First-principles data

Compound  System  Theory  Remark  Electron impact energy at maximum σ$_{ion}$ [eV]
gaseous BI2  name: boron diiodide  binary-encounter-Bethe (BEB) theory on G0W0 levels//ωB97X-D3(BJ)  not checked against measurements  54